Computed values

We ran MACE-MPA-0 (machine-learned potential) on the lead tin zinc telluride Pb2SnZnTe4 (space group Pm) and found that its E_form is -0.30 eV per atom.
When intermetallic BaZn2Ni (space group R-3m) is calculated with HSE06, the E_form is -0.16 eV per atom.